Hf$_4$PtCo (space group P4/mmm, #123) by MACE-MPA-0 (machine-learned potential) -> ΔE$_f$ -0.50 eV/atom
Ga2Al3Sb3As2 (space group Imm2) by LDA (remark: doubtful: it includes the strain energy of another functional's geometry) -> ΔE$_f$ -0.24 eV/atom
InGaAsSb (space group Pmn2$_1$, #31) by PBEsol -> ΔE$_f$ -0.14 eV/atom
In$_2$AlP$_2$As (space group P3m1, #156) by PET-OMat-S (machine-learned potential) -> ΔE$_f$ -0.32 eV/atom
SrHgAsI (space group R$\bar{3}$m, #166) by optB88-vdW -> ΔE$_f$ -1.06 eV/atom
HfNbGaC (space group P$\bar{3}$m1, #164) by PBEsol -> ΔE$_f$ -0.71 eV/atom
Cu$_2$PS$_4$ (space group I$\bar{4}$2m, #121) by HSE06 (remark: doubtful: it includes the strain energy of another functional's geometry) -> ΔE$_f$ -0.26 eV/atom
Au2AgZn (space group P4/mmm) by r2SCAN -> ΔE$_f$ -0.16 eV/atom
In4BSb5 (space group Imm2) by PBEsol -> ΔE$_f$ 0.12 eV/atom
Ca$_2$PdPtN$_2$ (space group Pmmm, #47) by mBEEF -> ΔE$_f$ -0.73 eV/atom
stannite Ag$_2$CdSnSe$_4$ by PBEsol -> ΔE$_f$ -0.29 eV/atom; vs experimental value: Ag2CdSnSe4 (orthorhombic, Cmc21): formation enthalpy -300.8 kJ/mol (298 K, EMF)
CuAlTe$_2$ (space group R$\bar{3}$m, #166) by r2SCAN -> ΔE$_f$ -0.18 eV/atom
BaSrMg4Cu4 (space group Cmmm) by revTPSS (remark: doubtful: it includes the strain energy of another functional's geometry) -> ΔE$_f$ 0.03 eV/atom
La2AgCu (space group Amm2) by r2SCAN -> ΔE$_f$ -0.18 eV/atom
TaNb3Ga4 (space group Cm) by r²SCAN+SOC -> ΔE$_f$ -0.38 eV/atom
WMoN (space group P2/m, #10) by mBEEF (remark: doubtful: it includes the strain energy of another functional's geometry) -> ΔE$_f$ -0.10 eV/atom